Computed values

compound  case  theory  remark  fluorine-sulfur distance in the transition-state geometry, for the bond that breaks [Å]  lower bound on the barrier's imaginary frequency along the reaction coordinate at the transition state [cm-1]
bare (0001) surface of α-Al2O3  etch step SF6(g) → 3 F (each on 1 Al) + SF3 (near the surface, with no covalent bond to it), where the SF3 is held as a cation (SF6 breaking its S-F bond), 1.37 nm² cell  r2SCAN+rVV10  the saddle may be that of another motion  2.43  27